We ran r2SCAN on the (100) surface plane of Sc4Ge3 (I-43d) (remark: on the second side of (100), N next to Sc, H to Ge and Sc) and found that its r2SCAN E_act for NH3_ads dissociation is 0.88 eV, its r²SCAN co-adsorption energy of adjacent NH3 fragments is -1.73 eV and its r2SCAN transition-state energy for NH3 dissociation is -0.529 eV.
When the (110) surface plane of L21 Ni2TaGa is calculated with r2SCAN (remark: on (110), N next to Ta, H to Ni and Ta), the r2SCAN E_act for NH3_ads dissociation is 0.84 eV, the r²SCAN co-adsorption energy of adjacent NH3 fragments is -2.19 eV and the r2SCAN transition-state energy for NH3 dissociation is -0.669 eV.
When the (100) surface of YNi4P2 (P42/mnm) is calculated with r2SCAN (remark: on (100), N next to Y, H to Ni and Y), the r2SCAN E_act for NH3_ads dissociation is 0.76 eV, the r2SCAN transition-state energy for NH3 dissociation is -0.397 eV and the r²SCAN co-adsorption energy of adjacent NH3 fragments is -0.92 eV.
We ran r2SCAN on the (100) surface plane of Ba4ZnO (Cmcm) (remark: on (100), N next to Ba, H to Ba and Zn) and found that its r2SCAN E_act for NH3_ads dissociation is 0.83 eV, its dissociative adsorption barrier of gas-phase NH3 (r2SCAN) is 0.22 eV, its r²SCAN co-adsorption energy of adjacent NH3 fragments is -1.53 eV and its r2SCAN transition-state energy for NH3 dissociation is 0.221 eV.
When the (110) surface plane of La4Ge7 (C2221) is calculated with r2SCAN (remark: on the second side of (110), N next to La, H to Ge and La), the r2SCAN E_act for NH3_ads dissociation is 0.89 eV, the r²SCAN co-adsorption energy of adjacent NH3 fragments is -0.75 eV and the r2SCAN transition-state energy for NH3 dissociation is -0.027 eV.
We ran r2SCAN on the (001) surface plane of Sc4AsSe4 (I4/m) (remark: on (001), N next to Sc, H to As and Sc) and found that its r2SCAN E_act for NH3_ads dissociation is 1.41 eV, its dissociative adsorption barrier of gas-phase NH3 (r2SCAN) is 0.32 eV and its r2SCAN transition-state energy for NH3 dissociation is 0.318 eV.
When the (01-15) surface plane of ScTi2N2 (R-3m) is calculated with r2SCAN (remark: on (01−15), next to Ti), the r2SCAN E_act for NH3_ads dissociation is 0.29 eV, the r2SCAN transition-state energy for NH3 dissociation is -0.608 eV and the r²SCAN co-adsorption energy of adjacent NH3 fragments is -3.39 eV.
When the (10-1) surface plane of Sc6GeS5 (C2/m) is calculated with r2SCAN (remark: on (10−1), N next to Sc, H to Ge and Sc), the r2SCAN E_act for NH3_ads dissociation is 1.22 eV, the dissociative adsorption barrier of gas-phase NH3 (r2SCAN) is 0.30 eV, the r²SCAN co-adsorption energy of adjacent NH3 fragments is -0.16 eV and the r2SCAN transition-state energy for NH3 dissociation is 0.297 eV.